formula; space group; method; remark; result
MnZnF6; R-3; HSE; -; "MFP below which phonons contribute 50% of κ_lat at room temperature (HSE06, BTE) 12.3 nm; Γ_4ph/Γ_total of heat-carrying modes (300 K, BTE, HSE06) 20.7 %"
In2SbP; R3m; Boltzmann equation in r2SCAN; "without scattering by electrons; metallic, and in good metals electrons carry most of the heat; the lattice part leaves out scattering by electrons, so may be too high"; "κL anisotropy (max/min) at room temperature from the r²SCAN phonon BTE 1.24; lattice contribution to the thermal conductivity along the least conducting axis at room temperature, calculated by solving the BTE with the r²SCAN functional 11.26 W/mK; orientationally averaged κ_lat at room temperature from r2SCAN 13.1 W/mK"
Ti4InAlN2; P-3m1; Boltzmann equation in r2SCAN; "without scattering by electrons; metallic, and in good metals electrons carry most of the heat; the lattice part leaves out scattering by electrons, so may be too high"; "κL anisotropy (max/min) at room temperature from the r²SCAN phonon BTE 4.75; lattice contribution to the thermal conductivity along the least conducting axis at room temperature, calculated by solving the BTE with the r²SCAN functional 5.78 W/mK; orientationally averaged κ_lat at room temperature from r2SCAN 20.22 W/mK"
Sb3AsTe6; P21/m; r2SCAN+rVV10; -; ΔHf -0.06 eV per atom
Bi4O7; P-1; Boltzmann equation in the hybrid HSE06; -; "off-diagonal fraction κOD/κL at room temperature from phonon Boltzmann transport at the HSE06 level 50.27 %; highest-to-lowest directional ratio of lattice thermal conductivity κl at room temperature obtained by solving the BTE with HSE06 1.81; lowest principal lattice thermal conductivity (LTC) at room temperature from an HSE06 phonon BTE calculation 0.72 W/mK; average phonon broadening relative to mode frequency at room temperature from the BTE with the HSE06 hybrid functional 7.67 %; average lattice thermal conductivity at room temperature from the Boltzmann transport equation (HSE06) 1.00 W/mK; orientation-averaged phonon thermal conductivity at room temperature for a crystallite size of 20 nm, calculated with the HSE06 hybrid functional 0.862 W/mK"
Ag2TeS3; Cc; HSE; -; computed bandgap 1.67 eV
In2GeS; I-42d; r²SCAN; -; electronic contribution to the dielectric constant 11.93
BiAgMg; F-43m; r2SCAN+rVV10; "without scattering by electrons; metallic, and in good metals electrons carry most of the heat; the lattice part leaves out scattering by electrons, so may be too high"; "lattice thermal conductivity κa at room temperature from r2SCAN BTE calculations 2.91 W/mK; phonon thermal conductivity along b at room temperature from r²SCAN Boltzmann transport calculations 2.91 W/mK; c-axis lattice thermal conductivity at room temperature from the Boltzmann transport equation with r2SCAN 2.91 W/mK; isotopically pure average lattice thermal conductivity at room temperature (r2SCAN, BTE) 2.92 W/mK; r2SCAN Boltzmann-transport lattice thermal conductivity κl along the best-conducting direction at room temperature 2.91 W/mK"
K3Se2S; P-62m; r²SCAN; -; mean atomic volume 33.3 Å³/atom
Pd4Y; Imma; r²SCAN; -; net magnetization 0.00 μB per atom
Sc6GeSe5; Pmmm; r²SCAN; -; net magnetization 0.00 μB per atom
CaCuV2O7; P21/c; r2SCAN+U; -; net magnetization 0.00 μB per atom